DFT results

Pb₅SnSe₃Te₃ in #156 by r²SCAN (remark: doubtful) → hole mass (harmonic mean over directions) 0.117 m_e